Task: estimate the PBE0-D3(BJ) on r²SCAN+rVV10 geometries result for the reaction Si-H + H2 → Si-H + H2 of one molecule with one Si-H bond in amorphous SiCN:H with a hydrogen content of 39 at.% (simulation cell Si36N22C28H54) (at one 1.48 Å Si–H bond selected for a low transition-state energy, attacked Si coordinated by 1 H and 3 C, leaving H by 1 Si) (remark: not checked against measurements; the glass is a bond-switching model).
Answer: pre-reactive complex energy relative to the separated reactants (free molecule and empty glass) 0.14 eV